HSEsol gives ZrTa2C2 in #71 (remark: without LO-TO splitting) a top zone-centre optical mode of 680 1/cm.
r²SCAN predicts that Sc3GeSe2 in #71 (+3% uniaxial strain along [100], other dimensions held) (remark: without LO-TO splitting) has a top zone-centre optical mode of 249 1/cm.